First-principles data

PtSnSe in Pca21
functional: r2SCAN+rVV10
net magnetic moment: 0.00 μB per atom

orthorhombic B2Ir2Na in Fddd, orthorhombic
functional: r²SCAN
net magnetic moment: 0.00 μB per atom

CuZn4Te4Br in Cm
functional: r2SCAN+rVV10
net magnetic moment: 0.00 μB per atom

orthorhombic Ho2PbS4 in Pnma, orthorhombic
functional: r2SCAN+rVV10
remark: 4f moments left out
net magnetic moment: 0.00 μB per atom

cubic AlIrSi in F-43m, cubic
functional: r²SCAN
net magnetic moment: 0.00 μB per atom

tetragonal CuPd2Zn in I-4m2, tetragonal
functional: r²SCAN
net magnetic moment: 0.00 μB per atom

orthorhombic ReSi4V in F222, orthorhombic
functional: r²SCAN
net magnetic moment: 0.00 μB per atom

LiLaOTe in P4/nmm
functional: r²SCAN
net magnetic moment: 0.00 μB per atom

AgTmTe2 in P3m1
functional: r2SCAN+rVV10
remark: 4f moments left out
net magnetic moment: 0.00 μB per atom

tetragonal BiCuSrTe in P4/nmm, tetragonal
functional: PBE
net magnetic moment: 0.00 μB per atom

monoclinic Na2O3Pb2 in C2/m, monoclinic
functional: r²SCAN
net magnetic moment: 0.00 μB per atom

orthorhombic BaPdTe2 in Cmcm, orthorhombic
functional: r2SCAN+rVV10
net magnetic moment: 0.00 μB per atom